Calculated properties

MoSn2 in P6222, (0001) surface, 12.3 Å film by DFT-PBEsol -> vacuum work function 4.27 eV
Mo (111) surface, slab thickness = 5.4 Å by DFT-PBE -> vacuum work function 3.98 eV [experiment: work function 4.3 eV (single crystal, (111) face, thermionic emission)]
monoclinic ordered Ga0.4Al0.6 (010) surface in C2/m, no. 12, slab thickness = 10.3 Å by DFT-PBE -> vacuum work function 4.07 eV
HfS2Se2Ti, bismuth replacing hafnium (Bi_Hf) in a sheet, Bi doping level: 25% by rev-vdW-DF2 (remark: doubtful) -> vacuum work function 5.97 eV